Simulation summary

Q: What does PBE+D3(BJ) give for FeTaP2I2 (space group P-6m2) (-0.8% biaxial strain in the (0001) plane) (remark: doubtful)?
A: The energy difference ΔE with respect to the unstrained lattice is 1.401 meV per atom.